Simulation summary

DFT-HSE06 run on PbS2 in P-3m1, #164 finished: calculated electronic band gap = 0.88 eV